Computed values

crystal	symmetry	functional	valence-band separation E_v1 − E_v2 within the VBM spin channel [eV]
Ag3Cl2F6Os	C2/m, no. 12	r²SCAN	0.00
Ca2NiPaO6	C2/m	r2SCAN+U	0.34
AlCl5Mn	C2/c, no. 15	r2SCAN+U+rVV10	0.32
Li2MnGeO4	Pmn21	r2SCAN+U	0.00
O12PbPu3Rb2	R-3m, no. 166	r²SCAN	0.39
BiO6PdTe	P-31c, no. 163	r²SCAN	1.17
Al2MnTe4	P-42m, no. 111	r2SCAN+rVV10	0.00
FeO3Ra	R3m, no. 160	r2SCAN+U	0.00